Calculated properties

At the r2SCAN on HSE06 geometries level, the point defect Y_Si in silicon-I (charge 0, spin 1/2, about C1 symmetry, nucleus: Si with 3 Si at 2.30 to 2.34 Å and 1 Y at 2.70 Å, 5.12 Å from the atom with the most spin) (remark: sensitive to the k-mesh) shows a net spin on the atom (in its Voronoi cell) of 0.088 electrons.